crystal & space group & functional & result \\
\hline
Cs2TiCu2Po4 & C222 & r²SCAN+rVV10 & NN Cu–Po separation 2.69 Å; NN Ti–Po separation 2.71 Å; NN Cs–Po separation 3.91 Å \\
C$_{14}$H$_{15}$FN$_2$O$_2$S & P-1, triclinic & r²SCAN+rVV10 & NN C–S separation 1.69 Å \\